Computed values

rhombohedral SnFe6LiGe3 [#160], biaxial ε_∥ = -2.4%, (0001) plane / DFT-PBEsol / volume 12.7 Å³ per atom
sulvanite-type TaCu3Se4, under uniaxial strain of -1.5% in the [111] direction / DFT-PBE (remark: doubtful) / mean transverse strain 0.594 %
rhombohedral AlGaS3 [#167] / MACE-MPA-0 (machine-learned potential) / lowest optical phonon at the zone centre (negative if imaginary) -96.99 cm⁻¹
trigonal SnTlCsF6 [#156] / DFT-PBEsol (remark: doubtful) / hole mass (harmonic mean over directions) 3.193 m_e
wurtzite BeSe / DFT-PBEsol / theoretical band gap 3.08 eV; vs measured: BeSe (F-43m): band gap = 4.2 eV
cubic Ir3CoHf4Sb4 [#215], under uniaxial strain of -1.5% in the [111] direction / DFT-PBEsol / theoretical smallest direct gap 1.095 eV
monoclinic TiSiO4 [#5] / DFT-PBEsol / lowest optical phonon at the zone centre (negative if imaginary) -37.72 cm⁻¹
trigonal AlB2PAs2 [#156] / MACE-MPA-0 (machine-learned potential) / volume 15.9 Å³ per atom
Sn3SiGe5C9 [P31m], -2% biaxial strain in the (0001) plane / GLLB-SC / electron effective mass 0.33 electron masses
trigonal ordered In0.75Ga0.25Se [#156], under uniaxial strain of -2% in the [1-100] direction / PBE+D3(BJ) / volume 27.9 Å³ per atom
tetragonal TiLiO3 [#99] / DFT-PBEsol / formation energy -2.30 eV per atom
hexagonal ordered HgS0.5Te0.5 [#186] / PBEsol+D3(BJ) / lowest optical phonon at the zone centre (negative if imaginary) 10.32 cm⁻¹
Hf2Zr3N5 [I4/mmm] / MACE-MPA-0 (machine-learned potential) / lowest optical phonon at the zone centre (negative if imaginary) 72.52 cm⁻¹
trigonal LuScO3 [#164] / DFT-PBEsol / lowest optical phonon at the zone centre (negative if imaginary) 72.17 cm⁻¹ / mean electronic relative permittivity 4.800 / long-wavelength refractive index (mean over directions) 2.191 / birefringence (extraordinary less ordinary index) -0.076
Pt3Zn3AlSi [Amm2] / PW91 / density of states within about 0.2 eV of the Fermi level 0.273 states/eV per atom
hexagonal Sn2W [#180] / DFT-PBEsol / volume 19.1 Å³ per atom
rhombohedral VTi [#166] / PET-MAD-S 1.6 (machine-learned potential) / volume 15.5 Å³ per atom
tetragonal SnTi2PbO6 [#123] / PBE+U (remark: doubtful) / electron effective mass 0.72 electron masses
orthorhombic MgPbCs2Br6 [#25] / SevenNet-l3i5 (machine-learned potential) (remark: without LO-TO splitting) / highest zone-center phonon 261 cm⁻¹
hexagonal AlInCu2Fe2 [#187], 2.5 GPa / WC / theoretical band gap 0.00 eV
orthorhombic Ta2O5 [#59] / DFT-PBE / longest distance from O to its first shell of neighbours 2.223 Å
orthorhombic SnCu5Gd [#62] / PBE+U / formation energy -0.24 eV per atom
tetragonal Fe2Si5 [#123] / MACE-MPA-0 (machine-learned potential) / formation energy -0.26 eV per atom
orthorhombic SnGe2O6 [#21] / DFT-r2SCAN (remark: doubtful: it includes the strain energy of another functional's geometry) / formation energy -1.58 eV per atom